Simulation summary

- CuSnBi (F-43m, No. 216), at 3 GPa: PET-OMAD-S (machine-learned potential) volume 22.7 Å³ per atom
- Cu₂Ga₂Se₃S (C2, No. 5), at 4 GPa: B1WC volume 19.6 Å³ per atom
- NbIr₃ (Pm-3m, No. 221), +2.25% biaxial strain in the (001) plane, other dimensions held: SevenNet-l3i5 (machine-learned potential) (remark: without LO-TO splitting) highest zone-center phonon frequency 158 cm⁻¹
- Sb₂GaP₃ (R3, No. 146): hybrid DFT (HSE06) calculated band gap 0.00 eV
- MgCd₃STe₃ (Amm2, No. 38): PET-OMat-S (machine-learned potential) volume 33.2 Å³ per atom
- In₃Al₂P₃As₂ (Imm2, No. 44), -2% biaxial strain in the (001) plane: GFN1-xTB (tight binding) (remark: without LO-TO splitting) highest zone-center phonon frequency 405 cm⁻¹
- BiSeO (I4/mmm, No. 139): DFT-PBEsol (remark: doubtful: the gap is so narrow that the bands may be inverted) mean electron effective mass 0.25 electron masses
- TiVTa₂O₈ (Imm2, No. 44): DFT-PBEsol formation energy -2.81 eV per atom
- CsCl-type MnPd, -2% biaxial strain in the (110) plane: DFT-PBEsol (remark: not the ground state) density of states within about 0.2 eV of the Fermi level 0.579 states/eV per atom, spin polarisation near the Fermi level -55.75 %, largest spin moment on one atom 3.907 μB, mean in-plane stress, positive in tension -5.475 GPa [observed: unstrained MnPd (CuAuI type, P4/mmm): ordered moment = 4.4 μB (for Mn, 298 K, neutron diffraction)]
- BaMoSe₄ (I4₁/a, No. 88): mBJ calculated band gap 0.83 eV
- NaGaIn₂Br₆ (R-3, No. 148): PET-MAD-S 1.6 (machine-learned potential) (remark: without LO-TO splitting) highest zone-center phonon frequency 180 cm⁻¹
- Ga₂S₅ (C2/m, No. 12): r²SCAN+D3(BJ) volume 21.3 Å³ per atom
- AgGaCl₃Br (P1, No. 1), +2% uniaxial strain along [100], other dimensions held: HISS calculated band gap 5.40 eV
- BaCa₃CdTe₅ (Cm, No. 8), on the lattice of BaSrCa3Te5: DFT-PBEsol mean distance to the nearest neighbour 3.133 Å, mean distance from the Cd site to its 6 nearest neighbours 3.143 Å
- Ba₂IrZnO₆ (Fm-3m, No. 225): hybrid DFT (HSE06) (remark: not the ground state) largest spin moment on one atom 1.403 μB
- Al₂Se₅ (C2/m, No. 12), -2% uniaxial strain along [010]: SevenNet-0+D3(BJ) (machine-learned potential) lowest optical phonon at the zone centre (negative if imaginary) -107.0 cm⁻¹